Computed values

At the HSE06+D3 level, a two-dimensional crystal of monoclinic Bi2Sb2S3Te3 in P2/m, no. 10 (3 layers) shows an electron affinity (EA) of 4.8 eV.

According to HISS, a (11-20) film of Ba4CaTe5 (about 10 Å thick ({110} on the underlying cubic axes)) has an electron affinity (EA) of 2.3 eV.

At the HSE06 level, the (100) surface of RbAuSe in Cmcm (10.1 Å film) shows an electron affinity (EA) of 2.2 eV.

At the GGA-PBEsol level, the (11-20) surface plane of rhombohedral IrKS2 in R3m, no. 160 (12.9 Å film) shows an electron affinity (EA) of 3.0 eV.

At the HSE06 level, the (010) surface of BaO3 in Aea2 (7.1 Å film) shows an electron affinity (EA) of 0.9 eV.

At the r²SCAN level, the (11-20) surface plane of hexagonal ScCsS2 in P63/mmc, no. 194 (3.8 Å film) shows an electron affinity (EA) of 2.0 eV.

At the GGA-PBEsol level, the (001) surface plane of tetragonal VLaO4 in I41/a, no. 88 (8.9 Å film) shows an electron affinity (EA) of 3.9 eV.

At the HSE06 level, the (11-20) surface plane of trigonal K2FrH3 in P-3m1, no. 164 (8.3 Å film) shows an electron affinity (EA) of 0.8 eV.

According to HISS, the (11-20) surface plane of rhombohedral Zn4HgSe2Te3 in R3m, no. 160 (8.5 Å film) has an electron affinity (EA) of 3.5 eV.

According to N12-SX, the (100) surface of BeAg2SnSe4 in I-4 (5.9 Å film) has an electron affinity (EA) of 5.0 eV.

At the HSE06 level, the (100) surface plane of orthorhombic Zn3Hg2Se5 in Imm2, no. 44 (4.1 Å film) shows an electron affinity (EA) of 3.5 eV.

At the HISS+SOC level, the (100) surface plane of tetragonal PbSr4Se5 in I4/m, no. 87 (9.8 Å film) shows an electron affinity (EA) of 2.5 eV.

According to HSEsol+SOC, a two-dimensional crystal of monoclinic HBiSe2O6 in Cc, no. 9 (2 layers) (remark: doubtful) has an electron affinity (EA) of 2.9 eV.

According to mBEEF, the (010) surface of Ga3AlBAs5 in Cm (7.7 Å film) has an electron affinity (EA) of 4.3 eV.

At the GGA-PBEsol level, the (010) surface of Bi3PS3 in P21/m (10.2 Å film) shows an electron affinity (EA) of 4.6 eV.

According to GGA-PBEsol, the (010) surface plane of monoclinic Mg3SeTe2 in Cc, no. 9 (13.3 Å film) has an electron affinity (EA) of 3.5 eV.